Computed values

compound	space group	system	theory	result
Co₃Ni₄	R3	+1.5% shear, axes [11̄00] and [0001]	DFT-PBEsol	mean distance to the nearest neighbour 2.425 Å; shortest distance from Ni to its first shell of neighbours 2.421 Å; longest distance from Ni to its first shell of neighbours 2.470 Å
Ba₃O₇Sn₂	Cmmm	-2.4% biaxial strain parallel to (100), zero out-of-plane strain	DFT-HSE06	mean distance to the nearest neighbour 2.228 Å; shortest distance from Ba to its first shell of neighbours 2.790 Å; longest distance from Ba to its first shell of neighbours 2.926 Å
As₃Hf₈Ir₄P	Cm	using the Hf₈Ni₄As₃P cell parameters	DFT-r2SCAN	mean distance to the nearest neighbour 2.550 Å; mean distance from the Ir site to its 9 nearest neighbours 2.685 Å
Pt₃Tl₇	Im3̄m	using the Pt₃In₇ cell parameters	DFT-r2SCAN	mean distance to the nearest neighbour 2.798 Å; mean distance from the Tl site to its first shell of neighbours 2.899 Å